Calculated properties

| formula | symmetry | theory | mean atomic volume [Å³/atom] |
|---|---|---|---|
| monoclinic Ag2La2N3O | Pm | BEEF-vdW | 15.8 |